bare (100) face of TiN, surface Ti atom (bonded to 5 N, and to F of the adsorbate; 0.1 Å below the adsorbate-free surface's top heavy atom) beside reacted hexafluorobutadiene (split into C4F5 (on Ti) and F (on Ti)), coverage 0.86 × 10¹⁴ cm⁻²; r²SCAN ΔSCF on r²SCAN+rVV10 geometries (remark: its lab check passed, but had no case like this; other products may be lower); Ti 2p3/2 CLS relative to the substrate component: 0.21 eV; initial-state part of BE(Ti 2p3/2) − BE(substrate Ti 2p3/2): 0.32 eV; Ti 2p3/2 XPS shift due to final-state effects, measured from the substrate's own peak: -0.11 eV
clean (001)-oriented C54 TiSi2 surface, surface Ti atom (bonded to 8 Si, and to N of the adsorbate; 0.1 Å below the adsorbate-free surface's top heavy atom) beside adsorbed atomic N, coverage 0.64 × 10¹⁴ cm⁻²; r²SCAN ΔSCF on r²SCAN+rVV10 geometries (remark: its lab check passed, but had no case like this; the thin slab distorts; the surface is metastable, as it has a lower form); Ti 2p3/2 CLS relative to the substrate component: 0.52 eV; initial-state part of BE(Ti 2p3/2) − BE(substrate Ti 2p3/2): 0.91 eV; Ti 2p3/2 XPS shift due to final-state effects, measured from the substrate's own peak: -0.39 eV
TiO2(101) (anatase, clean surface), surface Ti atom (bonded to 5 O, and to O of the adsorbate; 0.8 Å below the adsorbate-free surface's top heavy atom) beside reacted MoOCl4 (split into Cl3MoO (on O and Ti) and Cl (on Ti)), coverage 0.86 × 10¹⁴ cm⁻²; HSE06 ΔSCF on r²SCAN+rVV10 geometries (remark: its lab check passed, but had no case like this; other products may be lower; less sure for a transition metal in a compound); Ti 2p3/2 CLS relative to the substrate component: -0.16 eV
Ru(0001) slab with H adatoms in threefold fcc sites at full monolayer coverage, Ti atom (in C8H25N4Ti, which has no bond to the surface; bonded to 4 N) of reacted Ti(NMe2)4 (turned into C8H25N4Ti (with H from the slab, with no bond to the surface)), coverage 0.99 × 10¹⁴ cm⁻²; RPBE ΔSCF on r²SCAN+rVV10 geometries (remark: not checked against measurements; other products may be lower; a charge-transfer final state, so the main line may lie higher; less sure for a transition metal in a compound); core-level Ti 2p3/2 binding-energy shift (relative to Ti bonded to 4 N in gaseous Ti(NMe2)4, after adding the adsorbate-free surface's work function): -0.04 eV
a-SiO2 (4.1 OH/nm²), Ti atom (bonded to 4 F, and to 2 O of the surface) of intact adsorbed TiF4, coverage 0.69 × 10¹⁴ cm⁻²; HSE06 ΔSCF on r²SCAN+rVV10 geometries (remark: not checked against measurements; one small patch, and a learned potential made the glass; the surface is metastable, as it has a lower form; less sure, as electrons probably drifted into a level that the hole pulls down; less sure for a transition metal in a compound); ΔBE(Ti 2p3/2) vs. gas-phase TiF4 (reference Ti bonded to 4 F): -1.78 eV
bare (110) face of RuAl, Ti atom (bonded to 4 Br, and to Ru of the surface) of intact adsorbed TiBr4, coverage 1.00 × 10¹⁴ cm⁻²; r²SCAN ΔSCF on r²SCAN+rVV10 geometries (remark: not checked against measurements; partly dissociated, with a bond stretched by over 18%; at best metastable, as a reacted form is lower; less sure for a transition metal in a compound); Ti 2p3/2 BE shift from Ti with 4 bonded Br neighbors in TiBr4 vapor (WF of the adsorbate-free surface added): -4.76 eV; initial-state (IS) shift of the Ti 2p3/2 core-electron binding energy from that of Ti attached to 4 Br in gaseous TiBr4, corrected by adding the adsorbate-free surface's work function: -1.71 eV; relaxation contribution to the Ti 2p3/2 chemical shift relative to Ti bonded to 4 Br in the free TiBr4 molecule, after addition of the adsorbate-free substrate's work function: -3.05 eV
β-Si3N4(0001) (6.0 NH2/nm², 6.0 NH/nm²), Ti atom (in C6H23HfN6Ti; bonded to 5 N) of the adsorbed product of the step Hf-N-H* + Ti(NMe2)4 → Hf-N-Ti(NMe2)3* + HNMe2 (earlier: HfCl4 binds at N-H and loses Cl as HCl, then NH3 replaces the grafted group's Cl with NH2, releasing HCl (three times)), coverage 0.67 × 10¹⁴ cm⁻²; r²SCAN ΔSCF on r²SCAN+rVV10 geometries (remark: not checked against measurements; the product may have lower forms; less sure for a transition metal in a compound); core-level Ti 2p3/2 binding-energy shift (relative to Ti bonded to 4 N in gaseous Ti(NMe2)4): -1.51 eV; initial-state part of the Ti 2p3/2 shift (relative to Ti bonded to 4 N in gaseous Ti(NMe2)4): -0.59 eV; final-state (screening) part of the Ti 2p3/2 shift (relative to Ti bonded to 4 N in gaseous Ti(NMe2)4): -0.92 eV
amorphous Al2O3 with 7.2 OH per nm², Ti atom (bonded to 4 Cl, and to 2 O of the surface) of intact adsorbed TiCl4, coverage 0.90 per nm²; r²SCAN ΔSCF on r²SCAN+rVV10 geometries (remark: not checked against measurements; one small patch, and a learned potential made the glass; the surface is metastable, as it has a lower form; less sure, as electrons probably drifted into a level that the hole pulls down; less sure for a transition metal in a compound); ΔBE(Ti 2p3/2) vs. gas-phase TiCl4 (reference Ti bonded to 4 Cl): -1.71 eV; Ti 2p3/2 final-state shift (screening part only) vs. Ti bonded to 4 Cl in TiCl4(g): -1.30 eV
pristine (010) facet of Pnma NiSi (smallest lattice constant b), Ti atom (in Cl3Ti; bonded to 3 Cl, and to 3 Si and 4 Ni of the surface) of reacted TiCl4 (split into Cl3Ti (on Ni and Si) and Cl (on Si)), coverage 0.89 × 10¹⁴ cm⁻²; RPBE ΔSCF on r²SCAN+rVV10 geometries (remark: not checked against measurements; the thin slab distorts; the surface is metastable, as it has a lower form; other products may be lower; less sure for a transition metal in a compound); Ti 2p3/2 BE shift from Ti with 4 bonded Cl neighbors in TiCl4 vapor (WF of the adsorbate-free surface added): -5.56 eV
uncovered (111) face of rhodium, Ti atom (bonded to 4 Cl, and to Rh of the surface) of intact adsorbed TiCl4, coverage 1.01 × 10¹⁴ cm⁻²; r²SCAN ΔSCF on r²SCAN+rVV10 geometries (remark: not checked against measurements; less sure for a transition metal in a compound); Ti 2p3/2 BE shift from Ti with 4 bonded Cl neighbors in TiCl4 vapor (WF of the adsorbate-free surface added): -4.91 eV; initial-state (IS) shift of the Ti 2p3/2 core-electron binding energy from that of Ti attached to 4 Cl in gaseous TiCl4, corrected by adding the adsorbate-free surface's work function: -1.36 eV; relaxation contribution to the Ti 2p3/2 chemical shift relative to Ti bonded to 4 Cl in the free TiCl4 molecule, after addition of the adsorbate-free substrate's work function: -3.55 eV